r²SCAN predicts that ordered Hf0.875Ti0.125O2 (P-1) has an electron effective mass mn* (density of states) of 17 m_0, a conduction-band effective DOS at 300 K of 1.8e+21 cm^-3, an energy of the next conduction band above the lowest one of 0.02 eV, a valence-band hole effective mass of 2.6 m_0, a m*_DOS,h of 3.9 m_0 and an effective valence band density of states (300 K) of 1.9e+20 cm^-3. r2SCAN+rVV10 gives BaLaCuSe3 (Pnma) an electron effective mass mn* (density of states) of 0.97 m_0, a conduction-band effective DOS at 300 K of 2.4e+19 cm^-3, an energy of the next conduction band above the lowest one of 0.25 eV, a valence-band hole effective mass of 1.1 m_0, a m*_DOS,h of 1.0 m_0 and an effective valence band density of states (300 K) of 2.6e+19 cm^-3. r²SCAN predicts that MgZnTi2O6 (magnesium zinc titanium oxide) (C2/c) has an electron effective mass mn* (density of states) of 6.8 m_0, a conduction-band effective DOS at 300 K of 4.5e+20 cm^-3, an energy of the next conduction band above the lowest one of 0.04 eV, a valence-band hole effective mass of 4.0 m_0, a m*_DOS,h of 5.9 m_0 and an effective valence band density of states (300 K) of 3.6e+20 cm^-3. r2SCAN+rVV10 predicts that Li2ZnSiTe4 (I-4) has an electron effective mass mn* (density of states) of 0.77 m_0, a conduction-band effective DOS at 300 K of 1.7e+19 cm^-3, an energy of the next conduction band above the lowest one of 0.83 eV, a valence-band hole effective mass of 0.61 m_0, a m*_DOS,h of 0.60 m_0 and an effective valence band density of states (300 K) of 1.2e+19 cm^-3.